Q: What does HSE06 give for the As-vacancy pair (As_Ga–V_Ga) in gallium arsenide (charge 0, spin 1/2, about C1 symmetry, nucleus: As with 3 Ga at 2.41 to 2.45 Å, 3.67 Å from the atom with the most spin) (remark: probably depends on the cell's size; the isotropic part lacks core polarization; in a test radical the isotropic part was over 25% off the all-electron value)?
A: The ⁷⁵As isotropic hyperfine coupling constant a_iso is 106 MHz and the ⁷⁵As anisotropic HFCC (A∥ − A_iso)/2 is 16.0 MHz.